Computed values

binary-encounter-Bethe (BEB) theory on G0W0 levels//ωB97X-D3(BJ) gives gaseous AlCl2(Me-amd) (name: dichloro(N,N'-dimethylacetamidinato)aluminium) (remark: not checked against measurements) an electron-impact ionization rate coefficient (Maxwellian electrons, kT = 2 eV) of 5.5e-16 m³/s, an electron-impact ionization rate coefficient (Maxwellian electrons, kT = 3 eV) of 4.7e-15 m³/s, an electron-impact ionization rate coefficient (Maxwellian electrons, kT = 5 eV) of 3.2e-14 m³/s and an electron-impact ionization rate coefficient (Maxwellian electrons, kT = 10 eV) of 1.7e-13 m³/s.